DFT results

- S1 Sn1 (space group Ama2, #40): HSE06 with spin-orbit coupling HSE06 spin splitting at the conduction band minimum 0.000 meV, HSE06 band gap including spin-orbit coupling 0.34 eV, spin splitting at the top of the valence band with the HSE06 hybrid functional 1 meV, linear spin-splitting coefficient at the conduction band minimum (HSE06) 0.04 eV Å, difference between the minimum direct gap and the fundamental gap (HSE06+SOC) 0.77 eV, valley splitting at the valence band maximum (HSE06) 1 meV [measured: S1 Sn1 (orthorhombic, Pnma): band gap 1.08 eV]
- GaOCl (space group Pca21): HSE06 with spin-orbit coupling HSE06 spin splitting at the conduction band minimum 0.000 meV, HSE06 band gap including spin-orbit coupling 4.36 eV, spin splitting at the top of the valence band with the HSE06 hybrid functional 0.000 meV, HSE06 linear spin-splitting constant α_VBM 0.02 eV Å, linear spin-splitting coefficient at the conduction band minimum (HSE06) 0.01 eV Å, difference between the minimum direct gap and the fundamental gap (HSE06+SOC) 0.00 eV